compound, space group, case, functional, result
Hg2CdSeS2, "Cmc21, #36", -, r²SCAN, ρ 6.76 g/cm³; energy relative to competing phases 34 meV/atom; cohesive energy per atom 2.13 eV/atom
InSb, -, hydrogen interstitial, "r2SCAN, against HSE06's band edges", "E_f(H_i⁺, E_F = E_VBM) 1.34 eV"
ordoñezite (ZnSb2O6), -, (110)-oriented surface, r²SCAN, VBM depth below vacuum 7.59 eV
CaZn4Te5, "P3m1, #156", -, G0W0 with spin-orbit coupling, theoretical bandgap 2.03 eV